Calculated properties

1. tetragonal AgVF6 in P42/mcm, hole transport: HSE06 + SOC absolute Seebeck coefficient S(T = 900 K) at doping level N = 1e+18 cm⁻³ 844 μV/K, absolute Seebeck coefficient S(T = 900 K) at doping level N = 1e+19 cm⁻³ 646 μV/K, absolute Seebeck coefficient S(T = 900 K) at doping level N = 1e+20 cm⁻³ 447 μV/K, absolute Seebeck coefficient S(T = 900 K) at doping level N = 1e+21 cm⁻³ 249 μV/K
2. orthorhombic BaTa2O6 in Pbam: DFT-r2SCAN vibrational Helmholtz energy A_vib at 50 K 63 meV/atom, vibrational Helmholtz energy A_vib at 100 K 61 meV/atom, vibrational Helmholtz energy A_vib at 200 K 50 meV/atom, vibrational Helmholtz energy A_vib at 298 K 31 meV/atom, vibrational Helmholtz energy A_vib at 600 K -65 meV/atom, vibrational Helmholtz energy A_vib at 1000 K -246 meV/atom
3. cubic ordered Mg0.125Zn0.875Se in F-43m: DFT-r2SCAN Mg-projected ⟨ωph⟩ 268 cm⁻¹, Zn-projected ⟨ωph⟩ 144 cm⁻¹, Se-projected ⟨ωph⟩ 158 cm⁻¹
4. rhombohedral Zn3In2Te6 in R3, 300 K: r²SCAN+rVV10 median mean free path of heat-carrying phonons 100 nm, median phonon group velocity (heat-carrying modes) 1.6 km s⁻¹, τ_median of heat-conducting phonons 57 ps
5. NASICON-type MgTi4(PO4)6: DFT-r2SCAN Fröhlich coupling constant α for electrons 10.0, valence-band Fröhlich constant 3.93, E_bind of the hole polaron 384 meV, hole-polaron mass m_pol 6.9 m₀, mean polar LO phonon energy 93 meV
6. monoclinic Li2In2GeS6 in Cc, hole transport: HSE06 + SOC absolute Seebeck coefficient S(T = 300 K) at doping level N = 1e+18 cm⁻³ 545 μV/K, absolute Seebeck coefficient S(T = 300 K) at doping level N = 1e+19 cm⁻³ 351 μV/K, absolute Seebeck coefficient S(T = 300 K) at doping level N = 1e+20 cm⁻³ 184 μV/K, absolute Seebeck coefficient S(T = 300 K) at doping level N = 1e+21 cm⁻³ 75 μV/K
7. orthorhombic NbIrS4 in Pmn21, 300 K: r²SCAN+rVV10 lattice thermal conductivity κL 15 W/mK, lattice thermal conductivity without isotope scattering 15 W/mK, lattice thermal conductivity of a polycrystal with 100 nm grains 8.3 W/mK, phonon thermal diffusivity Dph 7.9 mm²/s, isochoric volumetric heat capacity 1.87 MJ/(m³ K), heat-capacity-weighted mean anharmonic linewidth relative to frequency (%) 0.91
8. rhombohedral ScSb3Te6 in R-3m: r²SCAN+rVV10 max. phonon frequency 215 cm⁻¹, phonon band centre 100 cm⁻¹, Debye temperature from the mean phonon frequency 192 K, largest gap in the phonon spectrum 12 cm⁻¹, vibrational energy at 0 K 18.6 meV/atom, specific heat at constant volume at 298 K 0.207 J/g·K
9. wurtzite GaN in P63mc: DFT-HSE06 ε∞ 5.13, n 2.26, birefringence δ 0.033, sub-bandgap reflectance 0.150, electronic polarizability volume 3.14 Å³ per formula unit; vs measured: electronic permittivity = 5.35, refractive index = 2.6 (at 400 nm)
10. orthorhombic SrSbO2Cl in Cmcm, 600 K: DFT-r2SCAN lattice thermal conductivity κL 2.3 W/mK, lattice thermal conductivity without isotope scattering 2.3 W/mK, lattice thermal conductivity of a polycrystal with 100 nm grains 2.0 W/mK, phonon thermal diffusivity Dph 1.1 mm²/s, isochoric volumetric heat capacity 2.11 MJ/(m³ K), heat-capacity-weighted mean anharmonic linewidth relative to frequency (%) 5.5
11. trigonal LaCoSeO6 in P312: DFT-r2SCAN (remark: signs depend on the cell's orientation) second-order nonlinear coefficient d22 3.40 pm/V
12. monoclinic Ag2HgGeSeS3 in Cm: DFT-r2SCAN (remark: signs depend on the cell's orientation) piezoelectric polarisation per unit strain, e31 0.19 C/m², piezoelectric polarisation per unit strain, e32 -0.08 C/m², piezoelectric polarisation per unit strain, e33 0.04 C/m², piezoelectric polarisation per unit strain, e35 0.01 C/m²